Computed values

- isolated Mn atom adsorbed at the B-type ledge of Ru(0001) (triangular microfacet geometry): transition-state theory on RPBE with PBEsol's prefactor (remark: the same calculation in r2SCAN+rVV10 missed its lab check on barriers; only a scale, as the barrier is under 3 kT) intralayer hop rate per path on the terrace, 400 °C 1.6e+11 s⁻¹
- amorphous Ga-Zn oxide (Ga:Zn = 1:5), O atom (bonded to 2 Ga and 1 Zn at 1.82 to 2.05 Å), defect-free, quenched sample 4: r²SCAN with semicore states (remark: such values missed their lab check; a learned potential made the glass) ¹⁷O QCC (C_Q) 5.31 MHz